First-principles data

Formula, Space group, Case, Functional, E_vac − E_VBM [eV]
Ba3HfO5, I4/mcm, (100) surface, r2SCAN, 2.72
Os2Te3Se, P21, (001) surface, r2SCAN, 4.93
Ba3Fe2Ta6O21, C2/c, (20-1) surface, r2SCAN+U, 6.39
Ca2Na3O6Sb(103) surface, Fddd, -, r2SCAN, 4.51
calcium mercury fluoride CaHgF4, P4/mmm, (101) surface, r2SCAN+rVV10, 7.90
AlCdSSb(11-20) surface, R3m, -, r2SCAN+rVV10, 5.28
Ba2BiO6P(130) surface, Cmc21, -, r2SCAN, 4.67
ordered In0.8Ga0.2Sb0.2As0.8(120) surface, I-4, -, r2SCAN, 5.00